First-principles data

r²SCAN+rVV10 gives C$_{2}$H$_{8}$Cl$_{3}$CuN [#2] a nearest neighbours (N–H) of 1.03 Å, a nearest neighbours (H–C) of 1.09 Å and a nearest neighbours (Cu–Cl) of 2.24 Å.